Calculated properties

| Compound | Symmetry | Case | Functional | Remark | Result | measured |
|---|---|---|---|---|---|---|
| Sr4Se3S | Pm-3m | - | PET-OMAD-S+D3(BJ) (machine-learned potential) | - | shear modulus (Hill average) 30.12 GPa; Young's modulus (Hill average) 75.20 GPa; highest zone-centre vibration of the computed cell 178.8 cm⁻¹; energy of mixing from SrSe and SrS in the Fm-3m structure 10.02 meV/atom; Poisson's ratio (Hill average) 0.248; longitudinal speed of sound in a polycrystal 4.413 km/s | - |
| orthorhombic La2AuAgAl6 | Cmm2, #35 | point defect Pb_Al (next to 1 Ag and 4 Al), 1/18 substitution | PET-OMAD-S (machine-learned potential) | - | substitution energy 0.44 eV | - |
| wurtzite AlAs | P63mc | neutral As interstitial, 48-atom cell | PBE0 | - | calculated gap between filled and empty levels 1.488 eV; net spin moment of the cell 1 μB; largest spin moment on one atom 0.166 μB | - |
| monoclinic ordered Ge1.5Si1.5N4 | Pm, #6 | point defect C_N (site 1 of 8), 12.5% C doping | DFT-PBE | doubtful | net spin moment of the cell 0.109 μB; largest spin moment on one atom 0.044 μB | - |
| ZnTe | F-43m | (110) surface, 13.1 Å film | DFT-PBE | - | calculated band gap 1.53 eV | bulk ZnTe (cubic, F-43m): band gap = 2.26 eV (300 K) |
| orthorhombic Fe3PtNi8 | Pmmm, #47 | - | DFT-PBEsol | - | lattice constant a 3.544 Å; lattice constant b 3.546 Å; lattice constant c 10.56 Å | - |
| CoNiGeSi | Pmm2 | (110) surface, 4.4 Å film | PET-OMat-S (machine-learned potential) | doubtful | surface energy 0.94 J/m² | - |
| cubic TiS2 | Fd-3m | (001) surface, 7.4 Å film | DFT-PBE | - | calculated band gap 0.00 eV | bulk TiS2 (P-3m1): band gap = 0.2 eV (approximate, degenerate semiconductor) |
| trigonal MoP | P3m1, #156 | point defect V_Mo^{0}, supercell of 36 atoms, under molybdenum-rich conditions | PET-OMAD-S (machine-learned potential) | - | defect formation energy 1.95 eV | - |
| Mg3ZnS4 | Pm-3m | - | HSE06+D3(BJ) | - | calculated widest gap near the Fermi level 1.198 eV; calculated gap between filled and empty levels 1.198 eV | - |
| rhombohedral SnBiSbTe4 | R3m, #160 | - | DFT (LDA) | - | volume 32.0 Å³ per atom | - |
| ZrTiN2I2 | Pmm2 | - | MACE-MPA-0+D3(BJ) (machine-learned potential) | - | energy of formation -1.46 eV per atom | - |
| GaP | - | slab cut parallel to the (0001) plane, roughly 13 Å in thickness, outermost Ga sites occupied by Al | revPBE | - | work function 4.28 eV | - |
| tetragonal ordered W0.5Mo0.5O3 | P4cc, #103 | - | DFT-PBEsol | - | lattice constant a 5.212 Å; lattice constant c 7.933 Å | - |
| cubic LiBaF3 | Pm-3m, #221 | - | DFT-PBE | - | mean electron mass 0.61 electron masses | - |
| cubic Be4ReGa | F-43m, #216 | point defect Cd_Ga, 1/4 substitution | DFT-PBE | doubtful: it includes the strain energy of another functional's geometry | substitution energy 1.25 eV | - |
| tetragonal HfO2 | - | (100) facet, 3.6-Å-thick slab | PW91 | - | electron affinity 2.22 eV | HfO2 (phase not stated): electron affinity = 2.5 eV |
| orthorhombic Ta2MoSi6 | C222, #21 | (001) facet, 19.6-Å-thick slab | r²SCAN+rVV10 | - | work function 4.01 eV | - |
| tetragonal WSi2 | I4/mmm, #139 | (001) facet, 11.7-Å-thick slab | r²SCAN+SOC | - | work function 4.59 eV | WSi2 (I4/mmm): work function = 4.7 eV (300 K) |
| tetragonal LuAsS4 | I4_1/amd, #141 | - | DFT-PBEsol | - | density of states within about 0.4 eV of the Fermi level 0.105 states/eV per atom | - |
| Si5C3Ge2 | R3m | neutral C-on-Si antisite (site 5 of 5), 30-atom cell | DFT (LDA) | - | mean outward shift of the defect site's first shell of neighbours -0.235 Å; largest shift of a host atom 0.253 Å | - |
| FeCo2 | P-3m1 | - | DFT-PBE | - | energy of formation 0.04 eV per atom | - |
| monoclinic SnSSe | C2/m, #12 | 2D slab, 1-layer | HSE06@PBE | - | electron affinity 5.11 eV | - |
| orthorhombic MnCoP | Pnma, #62 | (010) facet, 5.2-Å-thick slab | DFT-PBE | - | mean distance to the nearest neighbour 2.242 Å; distance between the film's outermost nuclei 3.598 Å; shortest distance between two atoms 2.150 Å | - |
| WCr2Si6 | C222 | (001) surface, 19.2 Å film | PET-OMat-S (machine-learned potential) | - | surface energy 1.62 J/m² | - |
| hexagonal BaLaAl2Si2 | P6/mmm, #191 | - | PW91 | - | density of states within about 0.4 eV of the Fermi level 0.527 states/eV per atom | - |
| tetragonal ZrSn2GeO8 | I-4, #82 | - | revPBE | - | mean electron mass 0.26 electron masses | - |
| L12 ScPd3 | - | point defect Pd_Sc^{0}, 32 atoms/cell | DFT-PBEsol | doubtful | density of states within about 0.4 eV of the Fermi level 0.705 states/eV per atom | - |
| trigonal Cu3InGa2S3Se3 | P31m, #157 | - | PET-MAD-S 1.6 (machine-learned potential) | - | bulk modulus 67 GPa | - |
| trigonal TaNbWP3 | P3m1, #156 | point defect V_W^{0}, relative to the pure elements, supercell of 24 atoms | PET-OMAD-S (machine-learned potential) | - | defect formation energy 2.13 eV | - |
| monoclinic ordered Ba0.5Sr0.5TiO3 | Pm, #6 | point defect O_i^{0}, 30 atoms/cell | DFT-HSE06 | - | calculated widest gap near the Fermi level 3.435 eV; calculated gap between filled and empty levels 3.435 eV | Ba0.5Sr0.5TiO3 (alloy, Pm-3m): optical gap = 3.2 eV (film, spin-coated at 8000 rpm on Si(100), annealed 850 C, reflectance Tauc plot) |
| tetragonal CoNiAl2 | P4/mmm, #123 | - | DFT-PBE | - | net moment 0.15 μB per atom | - |